Calculated properties

| Formula | Space group | System | Theory | Remark | Result |
|---|---|---|---|---|---|
| gas-phase dipolar dissociation e⁻ + Mo(C₂H₄)(CO)₂ → Mo(CO)₂⁻ + C₂H₄⁺ + e⁻ | - | - | ωB97M-V//ωB97X-D3(BJ) | not checked against measurements | reaction threshold energy from thermochemistry at 0 K 11.01 eV |
| HCl-induced splitting of In(OH)F(H₂O)-NHIn(OH)₂(H₂O) (InN model cluster) at its In–N bond under aqueous conditions | - | via initial addition of the incoming ligand to the metal, 1 M etchant as a preformed complex, 3 added explicit waters | LC-ωPBE-D3(BJ)/SMD//B3LYP-D4 | this method missed its lab check; includes the metal's uptake of water; the metal may hold too few waters; forms with a further bridge, which can be much lower, were left out | ΔG of the reactant complex vs. separated reactants (25 °C) -72.2 kJ mol⁻¹; activation free energy from the separated reactants to the first transition state (In–Cl bond formation) at 25 °C -42.3 kJ mol⁻¹; Gibbs free energy of the intermediate (bond intact, new non-water ligand on the metal) relative to the separated reactants at 25 °C -89.8 kJ mol⁻¹; Gibbs energy at 25 °C of the second transition state, where the indium–nitrogen bond breaks, referenced to infinitely separated reactants -17.6 kJ mol⁻¹; Gibbs free energy of the product complex relative to the separated reactants at 25 °C -79.2 kJ mol⁻¹ |
| cadmium(II) telluride | F4̄3m | Cl_i at the 30° Cd-core Shockley partial, Burgers vector 1/6⟨112⟩, line along ⟨110⟩, glide plane (111), core structure: glide set, unreconstructed, one defect per 18.5 Å of line | HSE06 on r²SCAN geometries | not checked against measurements | stable q (core site, E_F − E_V = E_g/2) -1 e; ground-state charge of the defect in bulk material away from the dislocation, E_F at the middle of the band gap -1 e; charge transition level ε(+1/-1) in the bulk, relative to the VBM 0.71 eV |
| HCHO adsorbate on Mo₅Si₃(110), Si-terminated | - | - | detailed balance with unit sticking on rev-vdW-DF2 | this method missed its lab check on binding energies | log10(k_des/s⁻¹) at 200 °C -1.6; log10(k_des/s⁻¹) at 300 °C 1.8; log10(k_des/s⁻¹) at 400 °C 4.1 |